{"formula": "aqueous-phase reaction [Sn(H2O)5]²⁺ + C3H4N2 → [Sn(C3H4N2)(H2O)3]²⁺ + 2 H2O", "case": "ligand, in any protonation state: pyrazole", "xc": "ωB97M-V/SMD//B3LYP-D4 with 12 explicit outer waters", "remark": "this method missed its lab check; the method's mean absolute error on like measurements is 1.8 log units", "log10 of the binding constant at 25 °C": 0.2, "standard Gibbs energy of reaction at 25 °C [kJ/mol]": -1.3}
{"formula": "anation of aqueous [PbCl2(H2O)] by Cl⁻ to give [PbCl3]⁻ and H2O", "xc": "ωB97M-V/SMD//B3LYP-D4 with no outer waters", "remark": "this method missed its lab check; the method's mean absolute error on like measurements is 8.1 log units", "log10 of the binding constant at 25 °C": 6.6, "standard Gibbs energy of reaction at 25 °C [kJ/mol]": -37.7}